DFT results

PBEsol gives Au-site Bi in AlAgAu₂Te₄ (I-42m, #121) (sublattice concentration 1/8) a substitution energy of 0.0 eV.
PBEsol predicts that In-site Ag in Bi₂In₂Cu (C2/c, #15) (sublattice concentration 1/12) (remark: doubtful) has a substitution energy of 0.3 eV.
r2SCAN predicts that O-site N in Pb₂OClI (C2/m, #12) (sublattice concentration 1/6) has a substitution energy of 4.7 eV.
PET-MAD-S 1.6 (machine-learned potential) predicts that Se-site Cl (next to 4 Zn) in Zn₂CdSe₂Te (Cm, #8) (sublattice concentration 1/12) has a substitution energy of 0.3 eV.
r²SCAN+rVV10 predicts that Zn-site Cd in Mn₃ZnO₇ (R-3, #148) (sublattice concentration 1/4) (remark: not the ground state; doubtful: it includes the strain energy of another functional's geometry) has a substitution energy of 1.0 eV.
r2SCAN gives Sn-site Al in SnZr₅Ge₂ (Fmmm, #69) (sublattice concentration 1/4) a substitution energy of 0.8 eV.
PBEsol gives Zn-site Au in Zn₂SbNi₃O₈ (R-3m, #166) (sublattice concentration 1/4) (remark: not the ground state) a substitution energy of 4.0 eV.
WC gives Te substituting for I (5-fold site) in Ba4PoI4 (C2/m) (1 in 12) (remark: doubtful: it includes the strain energy of another functional's geometry) a substitution energy of -0.5 eV.
PBEsol predicts that As-site P in a sheet of Ni₅AsTe₂ (sublattice concentration 1/4) has a substitution energy of -0.8 eV.
r2SCAN gives Nb-site Sn in NbTe₄ (C2/c, #15) (sublattice concentration 1/6) (remark: doubtful: it includes the strain energy of another functional's geometry) a substitution energy of 2.8 eV.
r²SCAN+rVV10 gives Au-site Nb (next to 10 Au and 2 Sn) in ζ′-SnAu₅ (sublattice concentration 1/20) (remark: doubtful: it includes the strain energy of another functional's geometry) a substitution energy of 0.2 eV.
HSE06 gives Bi-site Ge (site 2 of 2) in ZrBi₂SrO₆ (R3, #146) (sublattice concentration 1/8) a substitution energy of 0.0 eV.